Simulation summary

We ran r2SCAN + spin-orbit coupling on Ba2CaCrN4 [Pmmn, #59] and found that its r2SCAN gap with the coupling is 1.07 eV.